Simulation summary

| compound | method | remark | ground-state spin multiplicity |
|---|---|---|---|
| gaseous CoH(OH)Cl2 | ωB97M-V//ωB97X-D3(BJ) | a species has a lower, rearranged form | 2 |
| gaseous W(NH2NH)Br4 | ωB97M-V//ωB97X-D3(BJ) | - | 2 |
| gaseous Re(SiCl3)Cl4 | ωB97M-V//ωB97X-D3(BJ) | - | 3 |
| gaseous Mo(SiF2I)I3 | ωB97M-V//ωB97X-D3(BJ) | - | 3 |
| gaseous CoH(EtCp) | ωB97M-V//ωB97X-D3(BJ) | - | 4 |
| gaseous CrO(NH2)(OH)Cl2 | ωB97M-V//ωB97X-D3(BJ) | spin-contaminated; hybrids probably favor this open-shell state too much | 1 |
| gaseous Pt(NH2)F5 | ωB97M-V//ωB97X-D3(BJ) | - | 3 |
| gaseous Rh(N(CH3)2)Cl2 | ωB97M-V//ωB97X-D3(BJ) | a ground state's spin is unsure | 3 |